Simulation summary

| crystal | system | method | remark | result |
|---|---|---|---|---|
| surface-bound HCO on aluminum-terminated RuAl(100) | - | r2SCAN+rVV10//rev-vdW-DF2 | the same calculation in rev-vdW-DF2 missed its lab check | formation energy w.r.t. CH<sub>4</sub>(g) + H<sub>2</sub>O(g) + H<sub>2</sub>(g) 1.60 eV |
| F on O's site in amorphous In-Ga-Zn oxide (In:Ga:Zn = 5:1:6) | at an O site originally bonded to Zn at 1.97 Å, In at 2.05 Å, In at 2.12 Å, Zn at 2.33 Å, Fermi level at the conduction band minimum, against ½F2 and ½O2 | DFT-r2SCAN | a learned potential made the glass; not checked against measurements; one site in one model | E<sub>f</sub> (q = +1) -1.45 eV |
| atomic H adsorbed on Ru(0001) precovered with 1.3 chd per nm² | 1.59 nm² cell, chd: 1,3-cyclohexadiene | RPBE//rev-vdW-DF2 | the same calculation in rev-vdW-DF2 missed its lab check on clean surfaces; the search may have missed a lower arrangement of the layer | formation energy relative to H<sub>2</sub>(g) -0.45 eV |
| TaF<sub>2</sub>* on the N-terminated ε-TaN(10-11) surface | - | RPBE//rev-vdW-DF2 | the same calculation in rev-vdW-DF2 missed its lab check | formation energy, ΔE<sub>form</sub>, using solid Ta, HF gas and H<sub>2</sub> gas as references -3.08 eV |
| atomic Co adsorbed on Co/Si-terminated CoSi(100) precovered with 13.7 Si per nm² | 1.17 nm² cell | RPBE//rev-vdW-DF2 | the same calculation in rev-vdW-DF2 missed its lab check on clean surfaces | E<sub>f</sub> vs. bulk Co -0.27 eV; adsorption energy difference from the bare surface (positive if weaker) -1.23 eV |
| F on O's site in amorphous InGaZnO4 of low density (5.24 g/cm³) | at an O site originally bonded to Zn at 1.86 Å, Zn at 1.89 Å, In at 2.05 Å, Fermi level at the conduction band minimum, against ½F2 and ½O2 | HSE06 (relaxed in HSE06) | a learned potential made the glass; not checked against measurements; one site in one model | E<sub>f</sub> (q = +1) -0.87 eV |
| SiBrCl adsorbed on Si-terminated C49-TiSi2(021) (axes a < c < b) | - | optB88-vdW//rev-vdW-DF2 | the same calculation in rev-vdW-DF2 missed its lab check; some starts fell apart, so it may be short-lived | formation energy w.r.t. HCl(g) + SiH<sub>4</sub>(g) + HBr(g) + H<sub>2</sub>(g) -2.37 eV |
| Ni(CH3NC(CH2)NCH3)(Me-amd) adsorbed on Si-terminated NiSi2(111) | Me-amd: N,N'-dimethylacetamidinate | optB88-vdW//rev-vdW-DF2 | the same calculation in rev-vdW-DF2 missed its lab check | formation energy ΔE<sub>f</sub> with respect to solid nickel and gaseous CH<sub>4</sub>, NH<sub>3</sub> and H<sub>2</sub> 6.55 eV |